Simulation summary

HSE06 ΔSCF run on SiO2 (nitrided) on SiC (4H polytype, polar planes), Si atom (bonded to 4 O at 1.59 to 1.68 Å; 2.5 Å from the defect's centre; 3.0 Å into the amorphous SiO2 from the interface at the C face (000-1) of 4H-SiC) at an O vacancy (charge +2; 5.4 Å into the amorphous SiO2 from the interface at the C face (000-1) of 4H-SiC) in a stack (remark: atoms' shifts narrowly missed their lab check; one small model of the interface; not converged with the cell's size; the frozen core made Si's shifts 12% too large in test molecules; includes this model's interface dipole) finished: Si 2p XPS chemical shift from the mean binding energy in the defect-free 4H-SiC interior = 2.83 eV